Computed values

Compound & Space group & Case & Theory & Remark & Result \\
\hline
Sr$_2$CuGa (11-20) & R3m & 4.3 Å thin film & WC & - & density of electronic states g(E) within roughly 0.2 eV on either side of the Fermi level 1.011 states/eV per atom \\
BaPtAuBiSb (010) & P2$_1$/m & 9.6 Å thin film & DFT (PBEsol) & - & density of electronic states g(E) within roughly 0.2 eV on either side of the Fermi level 0.439 states/eV per atom \\
V$_5$Mo (100) & C2/m & 11.0 Å thin film & DFT (r2SCAN) & - & density of electronic states g(E) within roughly 0.2 eV on either side of the Fermi level 1.385 states/eV per atom \\
Ti$_2$NiAl (100) & I4/mmm & 4.1 Å thin film & HSEsol & - & density of electronic states g(E) within roughly 0.2 eV on either side of the Fermi level 0.689 states/eV per atom \\
CaYZn4 & Immm & (100) surface, 8.8 Å film & DFT (r2SCAN) & - & density of electronic states g(E) within roughly 0.2 eV on either side of the Fermi level 0.799 states/eV per atom \\
Ca6AuSb2 & P-62m & - & DFT (PBEsol) & doubtful: the k-mesh, or the interpolation on it, may be too coarse & density of electronic states g(E) within roughly 0.2 eV on either side of the Fermi level 0.311 states/eV per atom \\
Rh5Si3 & Pbam & (010) surface, 5.1 Å film & WC & - & density of electronic states g(E) within roughly 0.2 eV on either side of the Fermi level 0.673 states/eV per atom \\
Mg2AuAg & Fm-3m & (110) surface, 13.8 Å film & DFT (r2SCAN) & - & density of electronic states g(E) within roughly 0.2 eV on either side of the Fermi level 0.322 states/eV per atom \\
La$_3$Bi$_7$ & - & (010) slab, about 13 Å thick, with antimony in place of the outermost bismuth & DFT (PBEsol) & - & density of electronic states g(E) within roughly 0.2 eV on either side of the Fermi level 0.494 states/eV per atom \\
Nb$_2$CrMn & Fm-3m & - & DFT (r2SCAN) & - & density of electronic states g(E) within roughly 0.2 eV on either side of the Fermi level 0.824 states/eV per atom; mean magnitude of the group velocity on the Fermi surface 3.978 10⁵ m/s \\
Sc$_2$RuAl$_3$ (10-10) & P6$_3$/mmc & 4.6 Å thin film & DFT (PBEsol) & - & density of electronic states g(E) within roughly 0.2 eV on either side of the Fermi level 0.756 states/eV per atom \\
ScNbSi (100) & I4/mmm & 7.7 Å thin film & DFT (r2SCAN) & - & density of electronic states g(E) within roughly 0.2 eV on either side of the Fermi level 1.036 states/eV per atom \\